orthorhombic MgTiGeO₅ (No. 38), +4.5% biaxial strain in the (100) plane, other dimensions held by rigid-ion Morse (force field) → energy relative to the unstrained cell 53.48 meV/atom, mean in-plane stress, positive in tension 14.77 GPa